DFT results

formula; space group; theory; result
C16H19NO2S; P-1; r2SCAN+rVV10; electron effective mass m* 16.00 m₀
NaInOSe; Pmc2_1; r²SCAN; "closest In–O contact distance 2.05 Å; closest Na–O contact distance 2.39 Å; closest In–Se contact distance 2.58 Å"
LaNCl3; P-1; r2SCAN+rVV10; "dNN(N–N) 1.09 Å; closest La–Cl contact distance 2.79 Å"
Mn2PdCl8; C2/m; r2SCAN+U+rVV10; "3d orbital population per Mn atom (occupied states) 5.1; occupied Mn 3d band center relative to the valence band maximum -3.68 eV; 4d orbital population per Pd atom (occupied states) 8.7; occupied Pd 4d band center relative to the valence band maximum -1.54 eV; 3p orbital population per Cl atom (occupied states) 5.4; occupied Cl 3p band center relative to the valence band maximum -2.33 eV"
Ti3RuS6; R-3; r²SCAN; "3d orbital population per Ti atom (occupied states) 2.8; occupied Ti 3d band centre relative to EF -3.27 eV; 4d orbital population per Ru atom (occupied states) 7.0; occupied Ru 4d band centre relative to EF -2.77 eV; 3p orbital population per S atom (occupied states) 4.5; occupied S 3p band centre relative to EF -4.23 eV"
C22H26Br2CuN2O4; P-1; r2SCAN+rVV10; "electric field gradient Vzz at N 8.76 ×10²¹ V/m²; ηQ(N) 0.64; N quadrupolar coupling magnitude 4.33 MHz; highest pure quadrupole resonance frequency of nitrogen 3.94 MHz; electric field gradient Vzz at Cu -4.52 ×10²¹ V/m²; ηQ(Cu) 0.77"
CsRb4KSb2; P-6m2; r2SCAN+rVV10; "avg. Bader charge (Cs) 0.60 e; avg. Bader charge (Rb) 0.68 e; avg. Bader charge (K) 0.71 e; avg. Bader charge (Sb) -2.01 e"
Rh4Pt4Sn; I4/mmm; r²SCAN; DOS(EF) (with SOC) 1.03 per eV per atom